Task: estimate the r²SCAN result for a Ga atom (bonded to 4 O; to 5 O without the defect; 2.64 Å from the defect) at an O vacancy holding two H (charge +2; as one H on metal and a hydroxyl; the missing O was bonded to 3 Ga; nearest metals Ga at 1.6 Å, Ga at 2.6 Å, Ga at 3.0 Å, Ga at 3.3 Å and Ga at 3.3 Å) in amorphous ternary oxide containing gallium and zinc in a mole ratio of 5 to 1 (remark: not checked against measurements; a learned potential made the glass; without the cell's charged background, about 0.2 eV higher per unit of positive charge; with the core hole its sign may differ).
Answer: Ga 1s BE shift (initial state only) vs. mean Ga BE of the defect-free film -0.10 eV and initial-state contribution to the Ga 1s binding energy shift, referenced to the same atom with no defect present 0.36 eV

Task: estimate the r²SCAN result for a Ga atom (bonded to 5 O; 2.95 Å from the defect) at interstitial H (charge -1; as a hydroxyl; nearest metals In at 2.7 Å, Zn at 2.7 Å, Zn at 2.7 Å, Ga at 2.9 Å and Zn at 3.0 Å) in amorphous In-Ga-Zn-O (In:Ga:Zn = 2:1:2) (remark: not checked against measurements; a learned potential made the glass; metals trap two of the electrons, and in HSE06 such forms are almost never as stable as charge +1; includes a lasting rearrangement of the glass; without the cell's charged background, about 0.2 eV higher per unit of positive charge; with the core hole its sign may differ).
Answer: Ga 1s BE shift (initial state only) vs. mean Ga BE of the defect-free film -0.14 eV and initial-state contribution to the Ga 1s binding energy shift, referenced to the same atom with no defect present 0.00 eV

Task: estimate the r²SCAN result for a Ga atom (neighbours O at 1.90, 1.98, 2.04 and 2.04 Å; H at 1.57 Å; nearest metal Ga at 3.12 Å; 1.57 Å from the defect) at an O vacancy holding two H (charge 0; as two H on metals; the missing O was bonded to 1 In and 2 Ga; nearest metals Ga at 2.0 Å, Ga at 2.2 Å, In at 2.3 Å, Ga at 2.8 Å and Ga at 3.5 Å) in amorphous ternary oxide containing indium and gallium in a mole ratio of 1 to 2 (remark: not checked against measurements; a learned potential made the glass; with the core hole its sign may differ).
Answer: Ga 1s BE shift (initial state only) vs. mean Ga BE of the defect-free film -0.49 eV and initial-state contribution to the Ga 1s binding energy shift, referenced to the same atom with no defect present -0.35 eV

Q: What does r²SCAN give for a Ga atom (bonded to 4 O; to 5 O without the defect; 1.96 Å from the defect) at an O vacancy (charge 0; the missing O was bonded to 3 Ga; nearest metals Ga at 1.4 Å, Ga at 1.6 Å, Ga at 2.0 Å, Zn at 3.4 Å and Ga at 3.5 Å) in amorphous Ga-Zn oxide (Ga:Zn = 2:1) (remark: not checked against measurements; a learned potential made the glass; with the core hole its sign may differ)?
A: The Ga 1s BE shift (initial state only) vs. mean Ga BE of the defect-free film is 0.47 eV and the initial-state contribution to the Ga 1s binding energy shift, referenced to the same atom with no defect present is 0.65 eV.